| Formula | System | Theory | Work function at a coverage of 0.7 per nm² [eV] | Mean atoms-in-molecules (Bader) net charge per adsorbate at 0.7 per square nanometre [e] | Work function at a coverage of 3.0 per nm² [eV] | Mean atoms-in-molecules (Bader) net charge per adsorbate at 3.0 per square nanometre [e] | Work function at a coverage of 5.9 per nm² [eV] | Mean atoms-in-molecules (Bader) net charge per adsorbate at 5.9 per square nanometre [e] |
|---|---|---|---|---|---|---|---|---|
| adsorbed layer of Al atoms on Ru(10-15) | 1.35 nm² cell | rev-vdW-DF2 | 4.82 | 1.12 | 4.77 | 1.06 | 4.54 | 1.05 |